Computed values

DFT (r2SCAN) run on ZnRhSr2(11-20) surface (R3m), 4.3 Å thick film (remark: doubtful) finished: workfunction = 2.7 eV